First-principles data

Formula & Space group & Functional & Result \\
\hline
Ho$_5$Tl$_3$ & I4/mcm, #140 & r²SCAN & bare Drude plasma energy 1.37 eV; smallest principal Drude plasma energy ħω_p 1.30 eV; lowest volume plasmon energy E$_p$ 11.51 eV; plasmonic quality factor −ε$_1$/ε$_2$ at 633 nm 0.34; solar absorptance of an opaque sample 47 %; visible light transmittance of a 10 nm film 44 % \\
UAsTe & I4/mmm & r²SCAN & DOS(E$_F$) 0.67 per eV per atom \\